[HSE06 hybrid DFT] Mg6GeO8 (Fm-3m, No. 225), temperature: 300: component of the lattice thermal conductivity tensor along c at 300 K (DFT-HSE06, BTE) = 13.79 W m-1 K-1
[HSE06 hybrid DFT] AlSiAs (R3m, No. 160), temperature: 300: component of the lattice thermal conductivity tensor along c at 300 K (DFT-HSE06, BTE) = 42.90 W m-1 K-1